Computed values

the reaction HCl* → Cl* + H* on Si-terminated C54-TiSi2(111) precovered with 7.3 Cl per nm² (1.36 nm² surface supercell) was studied in rev-vdW-DF2 (remark: not checked against measurements; the surface itself rearranges; the layer rearranges into a lower form than its reference; an adsorbed state may be short-lived; the layer has a lower arrangement that the search missed; may include a further rebuilding of the surface), where its reaction energy (each species adsorbed separately) equals -1.06 eV.
chlorine transfer from adsorbed SiCl$_3$N(C(CH$_3$)(NCH$_3$))(CH$_3$) to the Ru/Si-terminated CsCl-type RuSi(110) surface leaving adsorbed SiCl$_2$N(C(CH$_3$)(NCH$_3$))(CH$_3$) was studied in optB88-vdW//rev-vdW-DF2 (remark: not checked against measurements; an adsorbed state has a lower form, perhaps behind a barrier; a lower, chelated state may have been missed), where its reaction energy (each species adsorbed separately) equals -1.39 eV.
Within RPBE//rev-vdW-DF2, CH$_3$NCH$_2$* → CH$_2$NCH$_2$* + H* on the Mo/N-terminated β-Mo$_2$N(001) surface (remark: not checked against measurements; the program warned about an electronic state) is found to have a reaction energy (each species adsorbed separately) of 0.06 eV.
Within RPBE//r2SCAN+rVV10, the ligand transfer O* + Hhfac → O-H* + hfac*, which hands hfac to a top Cu atom (originally bonded to 1 O) on clean Cu$_2$O(111) slab (surface unit cell of 1.24 nm²) (remark: not checked against measurements) is found to have a reaction energy (from the separated reactants to the product) of -0.31 eV and a reaction energy (from the separated reactants to the product, in the surface's lowest form found) of -0.04 eV.
the reaction cyclo[CH2CH2CH2CHCH2CH2CHCH]* → cod* + H* on Al-terminated θ-CuAl2(001) (cod: 1,5-cyclooctadiene) was studied in RPBE//rev-vdW-DF2 (remark: not checked against measurements), where its reaction energy (each species adsorbed separately) equals 0.23 eV.
Within r2SCAN+rVV10//rev-vdW-DF2, *CH$_2$CH$_2$OH → *CH$_2$CHOH + *H over Ir(111) (remark: not checked against measurements) is found to have a reaction energy (each species adsorbed separately) of -0.28 eV.
Within optB88-vdW//rev-vdW-DF2, the dissociation step *C$_2$H$_5$ → *CH$_3$ + *CH$_2$ on the (110) facet of RhAl terminated by both Al and Rh (remark: not checked against measurements) is found to have a reaction energy (each species adsorbed separately) of 0.66 eV.
The reaction CH2CH(CH3)2* → H* + CH2C(CH3)2(g) (β-hydride elimination; the group's β H atom goes to a surface Si atom that is two bonds from its site) at the two atoms of one dimer (Si-CH2CH(CH3)2 and Si-H) on otherwise clean Si(001)-2×1 (2.36 nm² cell) was studied in rev-vdW-DF2//r2SCAN+rVV10 (remark: not checked against measurements; a state with two lone dangling bonds may have a lower, spin-polarized form), where its reaction energy (to the separated products) equals 1.82 eV, its reaction energy (to the adsorbed products, before desorption) equals 0.81 eV and its desorption energy of the gaseous product equals 1.00 eV.
The reaction O-H* + Hf(MeCp)2Me(OMe) → O-Hf(MeCp)2(OMe)* + CH4 (Hf(MeCp)2Me(OMe) = methoxo(methyl)bis(methylcyclopentadienyl)hafnium) at a full inhibitor layer of butanethiol (bound by BuSH + OH* → C4H9S* + H2O; 3.3 per nm²) on amorphous HfO2 with 6.7 OH per nm² (1.19 nm² cell) was studied in ωB97M-V//r2SCAN+rVV10 (remark: not checked against measurements; a surface atom is drawn up, over an unknown barrier; one patch of a glass that a learned potential made), where its reaction energy (from the separated reactants to the adsorbed products) equals -0.80 eV.
*CH$_3$ + *O → *CH$_2$ + *OH on Co(0001) was studied in RPBE//rev-vdW-DF2 (remark: not checked against measurements), where its reaction energy (each species adsorbed separately) equals 0.46 eV.
Within rev-vdW-DF2//r2SCAN+rVV10, the etch step *RuO3 + *F → RuO3F(g) (the Ru is an adatom, and takes F from the terrace) on Ru(0001) with a terrace F density of 4.0 per nm² (surface unit cell of 1.01 nm²) (remark: not checked against measurements; its electronic state is in doubt; other bonds change too; the path was followed in a higher electronic state) is found to have a reaction energy (to the adsorbed products, before desorption) of 0.25 eV.
Within rev-vdW-DF2, *NH$_2$NH → *NH$_2$N + *H over Cu(111) (remark: not checked against measurements) is found to have a reaction energy (each species adsorbed separately) of 0.61 eV.
Within HSE06-D3(BJ)//r2SCAN+rVV10, the etch step F2(g) → F (on a further Si) + F (on its neighbour Ge and the site's own Ge), with the surface's Ge-Ge (the named bond) parted (the first reaction of F2 near the Ge-Ge back bond of (*Ge)2(*SiH)GeH) on 2×1-reconstructed Si$_{0.5}$Ge$_{0.5}$(100) surface, one H per dimer atom (surface unit cell of 1.22 nm²) (remark: not checked against measurements; one random arrangement of the alloy) is found to have a reaction energy (from the separated reactants to the product) of -4.91 eV.
Within RPBE//r2SCAN+rVV10, the reaction OH* + MeSO3H → O3SMe* + H2O (surface group's replacement) on hydroxylated wurtzite ZnO(0001), with 5.6 bridging OH per nm² (1.08 nm² cell) (remark: not checked against measurements; the polar slab has an unscreened field; the product isn't quite the equation's) is found to have a reaction energy (from the separated reactants to the separated products) of -0.93 eV, a reaction energy (from the separated reactants to the adsorbed products, before desorption) of -1.66 eV and a desorption energy of the gaseous product of 0.73 eV.
Within ωB97M-V//r2SCAN+rVV10, the reaction Hf(NMe2)4 → HfC8H24N4(H2)* (in which the surface's O-H bond parts, with what it took from the surface in brackets; Hf(NMe2)4 = tetrakis(dimethylamido)hafnium) at a full inhibitor layer of bis(dimethylamino)dimethylsilane (bound by SiMe2(NMe2)2 + H* → SiC4H12N* + C2H7N; 3.1 per nm²), less one molecule per cell, on non-crystalline Ta$_2$O$_5$ with 4.7 surface OH groups per square nanometer (1.27 nm² surface unit cell) (remark: not checked against measurements; one patch of a glass that a learned potential made; the slab has a lower form) is found to have a reaction energy (from the separated reactants to the adsorbed products) of -2.37 eV.
Within RPBE//r2SCAN+rVV10, the reaction N-H* + N-SiH2I* → (N)2SiH2* + HI (later ligand exchange; following N-H* + SiH2I2 → N-SiH2I* + HI; the grafted Si is bonded to one NH of the surface) on β-Si$_3$N$_4$(0001) bearing 6.0 NH$_2$ groups and 6.0 NH groups per nm² (surface cell area 1.50 nm²) (remark: not checked against measurements) is found to have a reaction energy (to the separated products) of 0.99 eV, a reaction energy (to the adsorbed products, before desorption) of 0.52 eV and a desorption energy of the gaseous product of 0.47 eV.
Within HSE06-D3(BJ)//r2SCAN+rVV10, the reaction H2 → H* + H* on wurtzite CoO(0001) with 5.7 bridging OH per nm² (a model of cobalt's native oxide) (1.40 nm² cell) (remark: not checked against measurements) is found to have a reaction energy (from the separated reactants to the adsorbed products) of -0.23 eV.
The reaction NH2* + H* → NH* + H2(g) (elimination from an adsorbed fragment; the group's H leaves with the other site's H) at two neighbouring top atoms (In-NH2 and In-H) on otherwise H-covered InN(0001) (H on three top atoms in four, 1.30 nm² cell) was studied in r2SCAN+rVV10 (remark: not checked against measurements; the surface rearranged as it relaxed), where its reaction energy (to the separated products) equals 1.24 eV, its reaction energy (to the adsorbed products, before desorption) equals 1.14 eV and its desorption energy of the gaseous product equals 0.10 eV.
*NH$_3$ + *Cl → *NH$_2$ + *HCl on W(110) was studied in RPBE//rev-vdW-DF2 (remark: not checked against measurements), where its reaction energy (each species adsorbed separately) equals 1.46 eV.
the reaction Ti(cyclo[CCHCHCHCH])Cl3* → TiCl3* + cyclo[CCHCHCHCH]* on Al-terminated γ-TiAl(110) was studied in optB88-vdW//rev-vdW-DF2 (remark: this method puts whole depositions too far uphill), where its reaction energy (each species adsorbed separately) equals 0.50 eV.
Within rev-vdW-DF2 on r2SCAN+rVV10 geometries, the reaction Si-O + CH3OH → Si-OCH3 + H-O of one molecule with one Si-O bond in low-k organosilicate glass (SiCOH) with a 2:3 CH3:Si ratio (Si$_{27}$C$_{18}$O$_{45}$H$_{54}$ supercell) (for one representative 1.62 Å Si–O bond, attacked Si coordinated by 4 O, leaving O by 2 Si, Si–O–Si angle 145°) (remark: the same calculation in r2SCAN+rVV10 missed its lab check on reaction energies; the glass is a bond-switching model) is found to have a reaction energy (from the free gas and the empty glass, negative if favourable) of 0.10 eV.
The reaction [C2H5O]* + Mo(cht)(CO)3 → [C2H5O]Mo(cht)(CO)2* + CO (Mo(cht)(CO)3 = tricarbonyl(cycloheptatriene)molybdenum) at a full inhibitor layer of ethanol (bound by EtOH → C2H5O* + ½ H2; 5.9 per nm²) on bare (110) face of molybdenum (1.54 nm² surface unit cell) was studied in optB88-vdW//r2SCAN+rVV10 (remark: not checked against measurements; a spectator ligand has slipped on or left its metal), where its reaction energy (from the separated reactants to the separated products) equals 1.33 eV.
Within RPBE//rev-vdW-DF2, the reaction Al(CH3CH(CH2)CH3)(iPr-amd)* → Al(iPr-amd)* + CH3CH(CH2)CH3* on Al/Co-terminated CoAl(110) (iPr-amd: N,N'-diisopropylacetamidinate) (remark: this method puts whole depositions too far uphill) is found to have a reaction energy (each species adsorbed separately) of -0.74 eV.
the reaction Sc(cyclo[CCHCHCHCH])* → Sc* + cyclo[CCHCHCHCH]* on Al/Sc-terminated Al3Sc(111) precovered with 13.8 Al per nm² (1.16 nm² surface supercell) was studied in optB88-vdW//rev-vdW-DF2 (remark: this method puts whole depositions too far uphill; the surface itself rearranges), where its reaction energy (each species adsorbed separately) equals 2.02 eV.
Within optB88-vdW//rev-vdW-DF2, the reaction Al(N(CH3)2)I* → Al(N(CH3)2)* + I* on Al-terminated Al3Ta(110) (remark: this method puts whole depositions too far uphill) is found to have a reaction energy (each species adsorbed separately) of 0.65 eV.
Within rev-vdW-DF2, the formation of TaI$_4$* and an adsorbed nitrogen atom from TaNI$_4$* on nitrogen-terminated ε-TaN(10$\bar{1}$1) (remark: this method puts whole depositions too far uphill) is found to have a reaction energy (each species adsorbed separately) of 0.70 eV.
Within rev-vdW-DF2, the elementary step Rh(cyclo[C(CH$_2$)CHCHCHCH])(ads) → Rh(ads) + cyclo[C(CH$_2$)CHCHCHCH](ads) on the Rh(111) surface (remark: this method puts whole depositions too far uphill) is found to have a reaction energy (each species adsorbed separately) of 0.00 eV.
Within HSE06-D3(BJ)//r2SCAN+rVV10, the reaction [C4H7O2]* + Mo(CO)6 → [C4H7O2]Mo(CO)5* + CO at a full inhibitor layer of butanoic acid (bound by nPrCOOH + OH* → C4H7O2* + H2O; 4.5 per nm²), less one molecule per cell, on non-crystalline Al$_2$O$_3$ with 7.2 surface OH groups per square nanometer (1.11 nm² surface unit cell) (remark: not checked against measurements; one patch of a glass that a learned potential made; the reference layer relaxed to a lower form; the slab has a lower form) is found to have a reaction energy (from the separated reactants to the adsorbed products) of 0.48 eV and a reaction energy (from the separated reactants to the separated products) of 0.50 eV.
Within ωB97M-V//r2SCAN+rVV10, the reaction O-H* + Ru(EtCp)2 → O-Ru(EtCp)* + EtCpH (Ru(EtCp)2 = bis(ethylcyclopentadienyl)ruthenium) at a full inhibitor layer of (dimethylamino)trimethylsilane (bound by SiMe3(NMe2) + H* → SiC3H9* + C2H7N; 2.5 per nm²), less one molecule per cell, on alpha-cristobalite SiO$_2$(101) with 4.9 surface hydroxyls per nm² present as single silanols (1.63 nm² surface unit cell) (remark: not checked against measurements) is found to have a reaction energy (from the separated reactants to the adsorbed products) of 0.85 eV.
Within rev-vdW-DF2, the forward step Ni(CH$_3$N(CH$_3$)CH$_2$C(CH$_3$)O)* → Ni* + CH$_3$N(CH$_3$)CH$_2$C(CH$_3$)O* on the mixed Ni/Si-terminated NiSi(111) surface (remark: this method puts whole depositions too far uphill) is found to have a reaction energy (each species adsorbed separately) of -0.35 eV.
Within r2SCAN+rVV10//rev-vdW-DF2, the CHNH$_2$* → CHNH* + H* step on the Ni-terminated δ-Ni$_2$Si(100) slab (axes b < a < c) (remark: not checked against measurements) is found to have a reaction energy (each species adsorbed separately) of -0.12 eV.
The reaction Si-C + HF → Si-F + H-C of one molecule with one Si-C bond in amorphous SiBCN with 8% H (modelled as Si28B24N54C8H10) (at one 1.96 Å bond picked as typical, with the attacked Si bonded to 3 N and 1 C, and the leaving C to 1 B and 3 Si at angles of 80°, 108° and 134° to the bond) was studied in r2SCAN+rVV10 (remark: this method missed its lab check on reaction energies; the glass is a bond-switching model; other bonds change too; this glass's gap and easiest reactions may be those of defects; the molecule splits at another bond first), where its reaction energy (from the free gas and the empty glass, negative if favourable) equals -0.63 eV.